Simulation summary

AM05 gives trigonal SnTlRbF6 (space group P3m1, #156) an enthalpy of formation of -2.47 eV per atom. SevenNet-0 (machine-learned potential) gives Li2TaSbO6 (space group R3) an enthalpy of formation of -2.22 eV per atom. MACE-MPA-0 (machine-learned potential) predicts that rhombohedral TiLa2MgO6 (space group R-3, #148) has an enthalpy of formation of -3.42 eV per atom. Experimentally, RbBr (NaCl type, Fm-3m) has a formation enthalpy of -391.2 kJ/mol (298 K). GGA-PBEsol predicts that CsCl-type RbBr has an enthalpy of formation of -1.83 eV per atom. LDA predicts that Ga4S3Te3 (space group Immm) has an enthalpy of formation of -0.23 eV per atom. PW91 gives Lu2CdS4 thiospinel (remark: doubtful: it includes the strain energy of another functional's geometry) an enthalpy of formation of -1.73 eV per atom. When VO2 (P42/mnm) is measured, the formation enthalpy is -713 kJ/mol (tetragonal). GGA-PBE predicts that rutile VO2 (space group P42/mnm, #136) (remark: doubtful: it includes the strain energy of another functional's geometry) has an enthalpy of formation of -2.34 eV per atom. LDA predicts that tetragonal Nb2HfN3 (space group I4/mmm, #139) (remark: doubtful: it includes the strain energy of another functional's geometry) has an enthalpy of formation of -1.68 eV per atom. BLYP gives orthorhombic Ni5CoFeMn (space group Pmm2, #25) (remark: doubtful: it includes the strain energy of another functional's geometry) an enthalpy of formation of -0.03 eV per atom. WC predicts that orthorhombic WNbO5 (space group Pmmm, #47) has an enthalpy of formation of -2.42 eV per atom. GGA-PBEsol gives rhombohedral CuFe2CrTi4 (space group R3m, #160) (remark: doubtful: it includes the strain energy of another functional's geometry) an enthalpy of formation of -0.22 eV per atom. PET-OMat-S (machine-learned potential) gives monoclinic GaAlIn2Sc2N6 (space group Cm, #8) an enthalpy of formation of -0.86 eV per atom. MACE-MPA-0 (machine-learned potential) gives rhombohedral Fe3MoGe4 (space group R3, #146) an enthalpy of formation of -0.07 eV per atom. As measured, Al2Ca (Fd-3m) has a formation enthalpy of -100 kJ/mol. r²SCAN gives C15 Al2Ca an enthalpy of formation of -0.36 eV per atom. SevenNet-l3i5 (machine-learned potential) predicts that ZrTi3Si4 (space group Pmc21) (Pmc21 order with 40% unlike pairs) has an enthalpy of formation of -0.81 eV per atom. GGA-PBE predicts that fergusonite TaLuO4 (space group C2/c, #15) (remark: doubtful: it includes the strain energy of another functional's geometry) has an enthalpy of formation of -3.18 eV per atom.